DFT results

- ordered InP₀.₂₅Sb₀.₇₅ (R3m, #160), neutral Sb self-interstitial, 32 atoms/cell: r2SCAN+SOC (remark: doubtful: a label or description may not fit the structure that was computed) mean density of states in a window of roughly ±0.4 eV centred on E_F 0.113 states/eV per atom
- Mo₃ReS₄Se₄ (Pmm2, #25): LDA mean density of states in a window of roughly ±0.4 eV centred on E_F 0.237 states/eV per atom
- Y2PTe (P63/mmc): AM05 mean density of states in a window of roughly ±0.4 eV centred on E_F 0.385 states/eV per atom
- Sc₅SbBi₄ (Immm, #71), neutral interstitial Cu atom, 30 atoms/cell: PBEsol mean density of states in a window of roughly ±0.4 eV centred on E_F 0.253 states/eV per atom
- Pt12AgZn3 (P4/mmm), neutral Zn-on-Pt antisite (site 2 of 5), 32-atom cell: r2SCAN+rVV10 mean density of states in a window of roughly ±0.4 eV centred on E_F 0.704 states/eV per atom
- Ag₈Sn (I4/mmm, #139): HSE06 mean density of states in a window of roughly ±0.4 eV centred on E_F 0.236 states/eV per atom
- CaAu₂Al (R3̄m, #166), Zr atom occupying a Ca lattice site, site fraction 1/8: SG4 mean density of states in a window of roughly ±0.4 eV centred on E_F 0.459 states/eV per atom
- Pd₃Ni₃Ag₂AuIn₆ (R3, #146): r2SCAN mean density of states in a window of roughly ±0.4 eV centred on E_F 0.475 states/eV per atom, mixing energy relative to PdNiAuIn₂ and PdNiAgIn₂ in the P3m1 structure 0.999 meV atom⁻¹
- TiWAg₃Al₃ (Pmmm, #47): r2SCAN mean density of states in a window of roughly ±0.4 eV centred on E_F 0.627 states/eV per atom
- Co₃NiPt₄Se₁₆ (P1, #1): HSE06 mean density of states in a window of roughly ±0.4 eV centred on E_F 0.207 states/eV per atom
- ordered SnSi₂.₅Ge₂.₅C (P1, #1), neutral Ge antisite on the Si site (site 3 of 5), 28 atoms/cell: HSE06 mean density of states in a window of roughly ±0.4 eV centred on E_F 0.086 states/eV per atom
- Ag₂InSnTe₄ (I4̄2m, #121), Bi atom occupying an Ag lattice site, site fraction 1/8: PBEsol mean density of states in a window of roughly ±0.4 eV centred on E_F 0.274 states/eV per atom
- Ca₂Au₃Zn₄Al (C222, #21), Ag atom occupying a Zn lattice site (site 1 of 3), site fraction 1/12: optPBE-vdW mean density of states in a window of roughly ±0.4 eV centred on E_F 0.429 states/eV per atom
- TiIrRhGa (I4̄m2, #119): rev-vdW-DF2 mean density of states in a window of roughly ±0.4 eV centred on E_F 0.306 states/eV per atom
- L10 VIr (P4/mmm, #123), Sb atom occupying an Ir lattice site, site fraction 1/16: r2SCAN+SOC mean density of states in a window of roughly ±0.4 eV centred on E_F 0.906 states/eV per atom
- Pd4GeSe8 (I-4m2): vdW-DF-C09 mean density of states in a window of roughly ±0.4 eV centred on E_F 0.534 states/eV per atom
- SrPt₄B (P6/mmm, #191), Al atom occupying a Pt lattice site (6-fold site), site fraction 1/24: r2SCAN mean density of states in a window of roughly ±0.4 eV centred on E_F 0.355 states/eV per atom
- RuIr₂Co (I4̄m2, #119): r2SCAN mean density of states in a window of roughly ±0.4 eV centred on E_F 1.188 states/eV per atom
- Nb₆W (C2/m, #12): BEEF-vdW mean density of states in a window of roughly ±0.4 eV centred on E_F 1.253 states/eV per atom
- AgCu₄F₈ (C2/m, #12), neutral F vacancy (site 1 of 3), 26 atoms/cell: r2SCAN (remark: doubtful: the average over energy may be far from the value at the Fermi level itself, and can even change the other way) mean density of states in a window of roughly ±0.4 eV centred on E_F 0.328 states/eV per atom, spin polarization near the Fermi level -81.02 %
- MnAl12 (Im-3): rev-vdW-DF2 mean density of states in a window of roughly ±0.4 eV centred on E_F 0.305 states/eV per atom
- PtCu3 (Pm-3m), Fe substituting for Cu, 1 in 24: HISS mean density of states in a window of roughly ±0.4 eV centred on E_F 0.203 states/eV per atom, spin polarization near the Fermi level -4.27 %, total magnetic moment per cell 3.94 μ_B, highest spin moment of any atom 3.684 μ_B
- Ba8IrO2 (P-1), neutral Ba vacancy (9-fold site), 33-atom cell: HSE06 (remark: doubtful: the average over energy may be far from the value at the Fermi level itself, and can even change the other way) mean density of states in a window of roughly ±0.4 eV centred on E_F 0.691 states/eV per atom
- Zr₄AlN₃ (P6₃/mmc, #194), neutral Al antisite on the N site (site 2 of 2), 48 atoms/cell: PBEsol mean density of states in a window of roughly ±0.4 eV centred on E_F 0.291 states/eV per atom